HSE06 on r²SCAN geometries gives a Zn atom (neighbours O at 1.80, 1.89 and 2.10 Å; nearest metal Ga at 2.63 Å; 2.49 Å from the defect) at an O vacancy (charge +2; the missing O was bonded to 2 Ga and 2 Zn; nearest metals Zn at 1.8 Å, Zn at 2.5 Å, Ga at 2.5 Å, Ga at 2.6 Å and Zn at 3.5 Å) in a-InGaZnO$_{4}$ at a low density of 5.24 g/cm³ (remark: such values missed their lab check; a learned potential made the glass; includes a lasting rearrangement of the glass; the sign means little, as η is near 1) a quadrupole coupling C_Q of ⁶⁷Zn of -51.2 MHz and a field-gradient asymmetry η of 0.83.
HSE06 on r²SCAN geometries gives a Zn atom (bonded to 4 O at 1.88 to 2.01 Å) in amorphous phase of In-Ga-Zn-O with 1:1:4 cation stoichiometry (pristine, quenched model 2) (remark: such values missed their lab check; a learned potential made the glass) a quadrupole coupling C_Q of ⁶⁷Zn of 16.0 MHz.